Q: What does r2SCAN give for a (023) slab of orthorhombic O4Sc2Zr (space group Cmcm)?
A: The specific surface energy is 1.18 J/m2.

Q: What does r2SCAN give for the (001) surface of Cu24Al7Sb (space group Imm2)?
A: The specific surface energy is 1.33 J/m2.

Q: What does r2SCAN give for a (130) slab of orthorhombic CoGe2Sr (space group Cmcm) (remark: perhaps lowered by a distortion)?
A: The specific surface energy is 0.93 J/m2.

Task: estimate the r2SCAN result for a (001) slab of tetragonal Ag4NiO (space group I4/mmm).
Answer: specific surface energy 0.60 J/m2